Computed values

Formula; Space group; Case; Functional; Remark; Vacuum work function [eV]
(100)-oriented NbPd surface; No. 12; 4.5 Å film; r2SCAN; -; 4.29
(11-20)-oriented YInSn surface; No. 156; 6.9 Å film; PBEsol; -; 4.23
(111)-oriented Cu3Si surface; No. 221; 10.4 Å film; r2SCAN; -; 4.87
(100)-oriented ordered Mn2Ga0.5Al0.5 surface; No. 65; 5.8 Å film; r2SCAN; -; 4.38
(10-10)-oriented La6AlTe2 surface; No. 189; 7.5 Å film; r2SCAN+D3(BJ)-ATM; -; 2.91
(11-20)-oriented Co2PdNi surface; No. 187; 6.4 Å film; r2SCAN; -; 4.44
(100)-oriented Ta2PtPd4 surface; No. 12; 8.9 Å film; HSE06; -; 4.56
W5Mo4; -; (100) thin film, about 9 Å thick, with Ru for the outermost W; PBEsol; -; 4.21
(10-10)-oriented SrMgAu2Ga2 surface; No. 164; 15.4 Å film; r2SCAN; -; 4.34
(110)-oriented TiV2 surface; No. 139; 6.4 Å film; PBEsol; -; 4.76
Mo2O3; -; (10-11) film, about 10 Å thick, with S for the outermost O; r2SCAN; -; 5.49
(100)-oriented SrMg2Zn2 surface; No. 139; 11.0 Å film; PBEsol; -; 3.35
(11-20)-oriented HfNi2As2 surface; No. 164; 7.9 Å film; r2SCAN; -; 4.60
(110)-oriented InNiGe surface; No. 216; 8.4 Å film; r2SCAN; -; 4.57
(100)-oriented TiRuAgAl surface; No. 119; 3.7 Å film; HSEsol; doubtful; 3.75
Ag4SiSe4; Cm; (010) surface, 4.4 Å film; r2SCAN+D3(BJ); -; 5.44